First-principles data

Task: estimate the PET-MAD-S 1.6+D3(BJ) (machine-learned potential) result for trigonal Na<sub>2</sub>PdC<sub>2</sub> (P-3m1).
Answer: formation energy per atom 0.0 eV per atom

Q: What does PBE+D3 give for a (0001) slab of low quartz (SiO<sub>2</sub>) (7.3 Å thick)?
A: The ionization potential (IP) is 8.5 eV.
In experiments on SiO2 (amorphous), the ionisation energy is 9.4 eV.